Q: What does PBE give for Co3NiAl4 [R3, no. 146] (-1.5% uniaxial strain along [11-20])?
A: The V/N is 12 A^3/atom.